{"compound": "CrTiHfN₃", "space_group": "I4mm, No. 107", "system": "+4.5% shear strain between [110] and [001]", "method": "CHGNet 0.3.0 (machine-learned potential)", "energy difference ΔE with respect to the unstrained lattice [meV atom⁻¹]": 2.818, "shear stress τ [GPa]": 2.000}
{"compound": "NbRu", "space_group": "P4/mmm, No. 123", "system": "at 20 GPa", "method": "vdW-DF-C09", "remark": "doubtful: the average over energy may be far from the value at the Fermi level itself, and can even change the other way", "near-Fermi-level density of states (DOS, window half-width ≈ 0.2 eV) [states/eV per atom]": 1.084}